First-principles data

PET-OMAD-S (machine-learned potential) gives a gallium dopant on a zinc site (site 1 of 2) in Ag6Zn6Sn [C2/m] (1/12 substitution) a substitution energy E_sub of 0.09 eV.
rev-vdW-DF2 predicts that a tin dopant on a vanadium site in V2W3N5 [P-6m2] (1/8 substitution) (remark: doubtful: it includes the strain energy of another functional's geometry) has a substitution energy E_sub of 6.56 eV.
DFT-PBEsol gives a sulfur dopant on a tellurium site (site 4 of 6) in CdHgTe2 [P3m1] (1/24 substitution) a substitution energy E_sub of 0.09 eV.
DFT (LDA) gives a potassium dopant on a rubidium site in RbCuO2 [C2/c] (1/8 substitution) (remark: doubtful: it includes the strain energy of another functional's geometry) a substitution energy E_sub of -0.03 eV.
LAK predicts that a tin dopant on a germanium site in GeSi7 [Pmn2_1] (1/4 substitution) (remark: doubtful: it includes the strain energy of another functional's geometry) has a substitution energy E_sub of 0.70 eV.
PET-MAD-S 1.6 (machine-learned potential) predicts that a tin dopant on a rhodium site in CsCl-type RhIn (1/16 substitution) has a substitution energy E_sub of 2.58 eV.
MACE-MPA-0 (machine-learned potential) gives Na substituting for Pb (site 4 of 4) in Pb7STe6 [P-1] (1 in 14) a substitution energy E_sub of -0.73 eV.
SevenNet-0 (machine-learned potential) gives Mo substituting for W in Cr2Hf2WC5 [R-3m] (1 in 4) a substitution energy E_sub of 0.07 eV.
LAK gives a carbon dopant on a nitrogen site in α-Li3N (1/8 substitution) (remark: doubtful: it includes the strain energy of another functional's geometry) a substitution energy E_sub of 4.02 eV.
hybrid DFT (HSE06) gives Cs substituting for Ba in BaNiO3 [P63mc] (1 in 6) (remark: doubtful: it includes the strain energy of another functional's geometry) a substitution energy E_sub of 6.19 eV.
DFT (r2SCAN) predicts that an aluminum dopant on a zinc site (site 1 of 4) in Ti3NbZn8 [P3m1] (1/24 substitution) has a substitution energy E_sub of -0.34 eV.
r2SCAN+D4 predicts that Si substituting for N in H6NC2OCl [P21/m] (1 in 4) (remark: doubtful: it includes the strain energy of another functional's geometry) has a substitution energy E_sub of 3.37 eV.